First-principles data

orthorhombic scandium tin selenide Sc2SnSe4 (Cmcm) was studied in DFT (r2SCAN), where its energy above hull equals 44 meV/atom, its cohesive energy equals 4.55 eV/atom, its density equals 5.08 g/cm³ and its formation energy with spin-orbit coupling equals -1.489 eV/atom.